Simulation summary

Mg2Ni3Si [R-3m], (10-14) surface plane, spin polarization neglected by r2SCAN+rVV10 -> γ_surf 2.18 J m-2
delafossite LaCuO2 [R-3m], (01-12) surface plane by r2SCAN+rVV10 -> γ_surf 0.73 J m-2
Ti2GeC MAX phase [P63/mmc], (20-21) surface plane by r2SCAN+rVV10 -> γ_surf 2.26 J m-2
Ni3V2O8 [Cmce], (131) surface plane by r2SCAN -> γ_surf 1.11 J m-2
LaNi3B [Imma], (012) surface plane, spin polarization neglected by r2SCAN -> γ_surf 1.65 J m-2
LiWRu2 [Fm-3m], (110) surface plane by r2SCAN -> γ_surf 2.56 J m-2
CaNi3Al2 [P6/mmm], (30-31) surface plane, spin polarization neglected by r2SCAN -> γ_surf 1.67 J m-2
Mg3ZnS4 [Pmn21], (230) surface by r2SCAN -> γ_surf 0.59 J m-2